Simulation summary

Task: estimate the r2SCAN result for GaSb (space group F-43m) (in uniaxial strain normal to (110), lateral lattice held).
Answer: separation of the gallium–antimony neighbours most extended by the load at 0% applied tensile strain 2.657 Å, separation of the gallium–antimony neighbours most extended by the load at 1.2% applied tensile strain 2.672 Å, separation of the gallium–antimony neighbours most extended by the load at 3% applied tensile strain 2.697 Å, separation of the gallium–antimony neighbours most extended by the load at 6% applied tensile strain 2.740 Å, separation of the gallium–antimony neighbours most extended by the load at 9% applied tensile strain 2.788 Å and separation of the gallium–antimony neighbours most extended by the load at 12% applied tensile strain 2.837 Å